First-principles data

[the RPA on a second structure type (on r2SCAN's orbitals)] PdPtGe (P4/nmm, #129): relative total energy of the half-Heusler polymorph in the random-phase approximation = 48 meV per atom